DFT results

r²SCAN gives HfNbNi2 (P21/m) an enthalpy of formation of -0.30 eV per atom.